The reaction [C6H5N]* + Hf(NMe2)4 → NMe2* + [C6H5N]Hf(NMe2)3 (Hf(NMe2)4 = tetrakis(dimethylamido)hafnium) at a full inhibitor layer of aniline (bound by aniline → C6H6N* + ½ H2; 4.0 per nm²), less one molecule per cell, on 0.25 ML O(hcp)/Ru(0001) in the (2×2) phase (1.76 nm² supercell) was studied in optB88-vdW//r²SCAN+rVV10 (remark: not checked against measurements), where its reaction energy (from the separated reactants to the adsorbed products) equals 0.82 eV.
The reaction RuCp2 → Ru(C5H5)* + C5H5* (RuCp2 = bis(cyclopentadienyl)ruthenium) on amorphous MoO3 with 4.1 OH per nm² (a model of molybdenum's native oxide) (1.46 nm² cell) was studied in HSE06-D3(BJ)//r²SCAN+rVV10 (remark: r2SCAN+rVV10 missed its lab check on barriers; a higher saddle may lie on the way; a lower path may exist; a structure isn't fully relaxed; an electron probably moves on adsorption; its electronic state is in doubt; one patch of a glass that a learned potential made; the adsorbed molecule is an ion; the path was followed in a higher electronic state; the saddle covers only part of the step), where its activation barrier (from the adsorbed state) equals 3.57 eV.
The reaction C3H7O* + H2 → iPrOH + H* at a full inhibitor layer of isopropanol (bound by iPrOH → C3H7O* + ½ H2; 4.0 per nm²) on bare W(110) (1.48 nm² cell) was studied in RPBE//r²SCAN+rVV10 (remark: r2SCAN+rVV10 missed its lab check on layers' densities and losses), where its reaction energy (from the separated reactants to the adsorbed products) equals 0.26 eV, its reaction energy (from the separated reactants to the separated products) equals -0.66 eV and its desorption energy of the gaseous product equals -0.92 eV.
Within transition-state theory on r²SCAN+rVV10, the reaction [C4H10Si]H* + Ru(EtCp)2 → [C4H10Si]Ru(EtCp)* + EtCpH (Ru(EtCp)2 = bis(ethylcyclopentadienyl)ruthenium) at a full inhibitor layer of butylsilane (bound by SiH3(nBu) → SiC4H11* + ½ H2; 5.6 per nm²), less one molecule per cell, on clean TiN(100) surface (1.78 nm² supercell, gas pressure 10 Pa) (remark: not checked against measurements; from a constrained structure, not a true saddle; other bonds change too; with estimated vibrations) is found to have a Arrhenius activation energy of the reaction from the adsorbed state (250 °C) of 5.57 eV, a log10 of the prefactor of the reaction from the adsorbed state in s⁻¹ (250 °C) of 13.5, a log10 of the rate constant of the reaction from the adsorbed state in s⁻¹ (250 °C) of -40.1 and a log10 of the reaction probability per collision (250 °C) of -53.4.
HfCl4 adsorbed on a full inhibitor layer of (dimethylamino)trimethylsilane (bound by SiMe3(NMe2) → SiC3H9* + C2H6N*; 0.7 per nm²) on amorphous SiO2 after drying, with exposed, strained Si and a free OH coverage of 1.4 per nm² (1.45 nm² supercell) was studied in transition-state theory on r²SCAN+rVV10 (remark: not checked against measurements; one patch of a glass that a learned potential made; the slab has a lower form; with estimated vibrations), where its Arrhenius activation energy of molecular desorption (250 °C) equals 0.91 eV, its log10 of the prefactor of molecular desorption in s⁻¹ (250 °C) equals 18.1, its log10 of the rate constant of molecular desorption in s⁻¹ (150 °C) equals 7.3, its log10 of the rate constant of molecular desorption in s⁻¹ (250 °C) equals 9.4 and its log10 of the rate constant of molecular desorption in s⁻¹ (350 °C) equals 10.8.
Within transition-state theory on r²SCAN+rVV10, the reaction O-[C3H9Si]* + MoO2(acac)2 → O-MoO(acac)2(O[C3H9Si])* (MoO2(acac)2 = bis(acetylacetonato)dioxomolybdenum) at a full inhibitor layer of (dimethylamino)trimethylsilane (bound by SiMe3(NMe2) + H* → SiC3H9* + C2H7N; 2.7 per nm²) on amorphous Al2O3 surface with an OH density of 7.2 nm⁻² (1.11 nm² supercell, gas pressure 10 Pa) (remark: not checked against measurements; one patch of a glass that a learned potential made; the slab has a lower form; with estimated vibrations) is found to have a log10 of the prefactor of the reaction from the adsorbed state in s⁻¹ (250 °C) of 10.2 and a log10 of the rate constant of the reaction from the adsorbed state in s⁻¹ (250 °C) of -6.9.
The reaction HfCpCl3 → Hf(C5H5)Cl2* + Cl* (HfCpCl3 = trichloro(cyclopentadienyl)hafnium) at a full inhibitor layer of acetic acid (bound by AcOH → C2H3O2* + ½ H2; 6.7 per nm²) on clean (111) facet of Cu (1.48 nm² supercell, gas pressure 10 Pa) was studied in transition-state theory on optB88-vdW//r²SCAN+rVV10 (remark: not checked against measurements; an unconfirmed saddle; the inhibitors move aside, over an unknown barrier; with estimated vibrations), where its log10 of the rate constant of the reaction from the adsorbed state in s⁻¹ (250 °C) equals 4.0.
Bis(ethylcyclopentadienyl)ruthenium adsorbed on amorphous Si3N4 surface with 4.3 F atoms and 4.3 NH groups per nm² (1.16 nm² supercell) was studied in HSE06-D3(BJ)//r²SCAN+rVV10 (remark: not checked against measurements; crowded by its periodic images; one patch of a glass that a learned potential made; the slab has a lower form), where its molecular adsorption energy (negative if bound) equals -1.00 eV.
The reaction O-[C4H12NSi]* + MoO2Cl2 → O-MoO2Cl* + [C4H12NSi]Cl at a full inhibitor layer of bis(dimethylamino)dimethylsilane (bound by SiMe2(NMe2)2 + H* → SiC4H12N* + C2H7N; 1.7 per nm²), less one molecule per cell, on amorphous HfO2 surface with an OH density of 6.7 nm⁻² (1.19 nm² supercell) was studied in HSE06-D3(BJ)//r²SCAN+rVV10 (remark: not checked against measurements; one patch of a glass that a learned potential made), where its transition-state energy (relative to the separated reactants) equals 0.39 eV, its activation barrier (from the adsorbed state) equals 1.97 eV, its reaction energy (from the separated reactants to the adsorbed products) equals -0.95 eV and its reaction energy (from the separated reactants to the separated products) equals 0.17 eV.
Within r²SCAN+rVV10, the reaction O-H* + Mo(NtBu)2(NMe2)2 → O-Mo(NtBu)(NHtBu)(NMe2)2* (Mo(NtBu)2(NMe2)2 = bis(tert-butylimido)bis(dimethylamido)molybdenum) on disordered RuO2 layer on Ru(0001), with 3.8 OH per nm² (a model of ruthenium's native oxide) (1.57 nm² cell) (remark: not checked against measurements; one patch of a glass that a learned potential made) is found to have a reaction energy (from the separated reactants to the adsorbed products) of -2.77 eV.
Within transition-state theory on ωB97M-V//r²SCAN+rVV10, the reaction O-H* + Mo(MeCp)(CO)2(NO) → O-Mo(CO)2(NO)* + MeCpH (Mo(MeCp)(CO)2(NO) = dicarbonyl(methylcyclopentadienyl)(nitrosyl)molybdenum) on amorphous Ta2O5 with 4.7 OH per nm² (1.27 nm² cell, gas at 10 Pa) (remark: r2SCAN+rVV10 missed its lab check on sticking probabilities; an upper limit; one patch of a glass that a learned potential made; the slab has a lower form) is found to have a Arrhenius activation energy of the reaction from the adsorbed state (250 °C) of 1.59 eV, a log10 of the rate constant of the reaction from the adsorbed state in s⁻¹ (250 °C) of -2.1 and a log10 of the reaction probability per collision (250 °C) of -7.8.
Within transition-state theory on HSE06-D3(BJ)//r²SCAN+rVV10, the reaction Ge-H* + B2H6 → Ge-B2H5* + H2 on Ge(100)-(2×1) with two H per dimer, one on each dimer atom (1.28 nm² supercell, gas pressure 10 Pa) (remark: r2SCAN+rVV10 missed its lab check on sticking probabilities; a higher saddle may lie on the way; other bonds change too; the saddle may be that of another motion) is found to have a Arrhenius activation energy of the reaction from the adsorbed state (250 °C) of 1.24 eV, a log10 of the rate constant of the reaction from the adsorbed state in s⁻¹ (250 °C) of -0.2, a log10 of the reverse rate constant in s⁻¹ (250 °C) of -1.5 and a log10 of the reaction probability per collision (250 °C) of -12.9.